{"formula": "Ca2ZrSnN4", "sg": "P2/m, No. 10", "xc": "PBEsol", "remark": "doubtful", "low-frequency dielectric constant": 66}
{"formula": "Ag4Zn2Si2Se3S5", "sg": "P1", "case": "+3% uniaxial strain along [100]", "xc": "r2SCAN", "low-frequency dielectric constant": 9}
{"formula": "Au2AsPS8", "sg": "C2", "xc": "r2SCAN", "remark": "doubtful", "low-frequency dielectric constant": 9}
{"formula": "RbNaSe", "sg": "P4/nmm, No. 129", "xc": "GAM", "low-frequency dielectric constant": 10}
{"formula": "ZnTlF3", "sg": "Pm-3m", "xc": "r2SCAN", "low-frequency dielectric constant": 19}
{"formula": "pyrite-type SiN2", "case": "-1% [111] uniaxial strain", "xc": "r2SCAN", "low-frequency dielectric constant": 11}
{"formula": "SiC3O8", "sg": "C2", "xc": "PBEsol", "low-frequency dielectric constant": 6}
{"formula": "AgBS2", "sg": "I-42d, No. 122", "xc": "r2SCAN", "low-frequency dielectric constant": 9}
{"formula": "YScInGaN4", "sg": "Pm, No. 6", "xc": "r2SCAN+D3(BJ)", "low-frequency dielectric constant": 12}
{"formula": "LuNbO4", "sg": "C2/m", "xc": "r2SCAN", "low-frequency dielectric constant": 43, "experiment": "LuNbO4 (C2/c): static permittivity = 17.4 (ceramic, microwave frequency (GHz))"}
{"formula": "Li3ClI2", "sg": "Imm2, No. 44", "case": "-0.75% equibiaxial strain in (001)", "xc": "r2SCAN", "low-frequency dielectric constant": 5}
{"formula": "Ca2MgCdO4", "sg": "Cmmm, No. 65", "xc": "r2SCAN+D3(BJ)-ATM", "low-frequency dielectric constant": 18}
{"formula": "Li2BeS2", "sg": "Ibam, No. 72", "xc": "r2SCAN", "low-frequency dielectric constant": 20}
{"formula": "LaY3Pd4O10", "sg": "Pm", "case": "+1.2% biaxial strain in the (001) plane", "xc": "PBEsol", "remark": "doubtful", "low-frequency dielectric constant": 20}
{"formula": "Al2Se3", "sg": "Cc", "case": "+1% biaxial strain in the (001) plane", "xc": "r2SCAN", "low-frequency dielectric constant": 8}
{"formula": "Sr2ZnCdO2S2", "sg": "Cm, No. 8", "xc": "r2SCAN", "low-frequency dielectric constant": 10}